First-principles data

At the transition-state theory on rev-vdW-DF2//r2SCAN+rVV10 (no better than guessing on published processes) level, the initial uptake of MoCl5 after the inhibitor pyridine (100 Pa; a full layer wherever it stays) on clean Mo(110) vs. amorphous TiO₂ with 4.1 OH/nm² (precursor partial pressure 10 Pa) (remark: this method missed its lab check on sticking probabilities; first steps on ideal surfaces, not a film's selectivity; one patch of a glass that a learned potential made; the limits are for a further step that takes 1 s or no time; this approach missed its lab check on selectivity; uptake on Mo(110) may be too high) shows a lower limit of log10 of the uptake-rate ratio Mo(110)/TiO₂ at 400 °C of -6.6, a lower limit of log10 of the uptake-rate ratio Mo(110)/TiO₂ at 550 °C of -8.5, an upper bound of log_10(r_Mo(110)/r_TiO₂), r = uptake rate, at 400 °C of 1.2 and an upper bound of log_10(r_Mo(110)/r_TiO₂), r = uptake rate, at 550 °C of 1.9.